First-principles data

CaOs2B2 (#70), (111)-oriented surface / RPBE (remark: on (111), nearest to B and Os) / RPBE activation energy for N2 dissociation from the gas phase: 0.46 eV / DFT-RPBE N2 dissociation barrier relative to the adsorbed molecule: 1.66 eV / N2 dissociation TS energy (RPBE): 0.46 eV / final-state energy E_FS for N2 dissociation (adjacent fragments, RPBE): -1.19 eV
LaNiGa2 (#65), (131)-oriented surface / RPBE (remark: on (131), nearest to Ga) / RPBE activation energy for N2 dissociation from the gas phase: 0.68 eV / DFT-RPBE N2 dissociation barrier relative to the adsorbed molecule: 1.04 eV / N2 dissociation TS energy (RPBE): 0.68 eV
W4TcP5 (#5), (31-1)-oriented surface / RPBE (remark: on the W4Tc side of (31−1), nearest to P and W) / RPBE activation energy for N2 dissociation from the gas phase: 1.25 eV
ScRhSi (#62), (101)-oriented surface / RPBE (remark: on (101), nearest to Si) / RPBE activation energy for N2 dissociation from the gas phase: 0.53 eV / DFT-RPBE N2 dissociation barrier relative to the adsorbed molecule: 0.85 eV / N2 dissociation TS energy (RPBE): 0.53 eV / final-state energy E_FS for N2 dissociation (adjacent fragments, RPBE): -0.99 eV
Th2Ni7RhP (#38), (010)-oriented surface / RPBE / RPBE activation energy for N2 dissociation from the gas phase: 0.11 eV / DFT-RPBE N2 dissociation barrier relative to the adsorbed molecule: 1.09 eV / N2 dissociation TS energy (RPBE): 0.11 eV / adsorption energy of intact N2 (RPBE): -0.98 eV / final-state energy E_FS for N2 dissociation (adjacent fragments, RPBE): -0.89 eV
ErRuSi (#62), (101)-oriented surface / RPBE (remark: on (101), nearest to Ru and Si) / RPBE activation energy for N2 dissociation from the gas phase: 0.50 eV / DFT-RPBE N2 dissociation barrier relative to the adsorbed molecule: 1.29 eV / N2 dissociation TS energy (RPBE): 0.50 eV / final-state energy E_FS for N2 dissociation (adjacent fragments, RPBE): -0.79 eV
La2Pd2Pb (#127), (201)-oriented surface / RPBE / RPBE activation energy for N2 dissociation from the gas phase: 1.50 eV / DFT-RPBE N2 dissociation barrier relative to the adsorbed molecule: 1.62 eV / N2 dissociation TS energy (RPBE): 1.50 eV / adsorption energy of intact N2 (RPBE): -0.12 eV / final-state energy E_FS for N2 dissociation (adjacent fragments, RPBE): -0.02 eV
Ho2RuPt (#123), (102)-oriented surface / RPBE / RPBE activation energy for N2 dissociation from the gas phase: 0.15 eV / DFT-RPBE N2 dissociation barrier relative to the adsorbed molecule: 1.00 eV / N2 dissociation TS energy (RPBE): -0.01 eV / adsorption energy of intact N2 (RPBE): -1.01 eV / final-state energy E_FS for N2 dissociation (adjacent fragments, RPBE): -1.74 eV
La2Ir2Al (#64), (010)-oriented surface / RPBE / RPBE activation energy for N2 dissociation from the gas phase: 0.52 eV / DFT-RPBE N2 dissociation barrier relative to the adsorbed molecule: 1.23 eV / N2 dissociation TS energy (RPBE): 0.52 eV / adsorption energy of intact N2 (RPBE): -0.71 eV / final-state energy E_FS for N2 dissociation (adjacent fragments, RPBE): -1.42 eV
LuRu2 (Fd-3m), (111) surface / RPBE (remark: on (111), nearest to Ru) / RPBE activation energy for N2 dissociation from the gas phase: 0.31 eV / DFT-RPBE N2 dissociation barrier relative to the adsorbed molecule: 1.28 eV / N2 dissociation TS energy (RPBE): 0.31 eV / final-state energy E_FS for N2 dissociation (adjacent fragments, RPBE): -0.35 eV
CaLaRu2Ga2 (#99), (001)-oriented surface / RPBE (remark: on the La side of (001), nearest to Ga) / RPBE activation energy for N2 dissociation from the gas phase: 1.85 eV / DFT-RPBE N2 dissociation barrier relative to the adsorbed molecule: 1.99 eV / N2 dissociation TS energy (RPBE): 1.85 eV / final-state energy E_FS for N2 dissociation (adjacent fragments, RPBE): 0.27 eV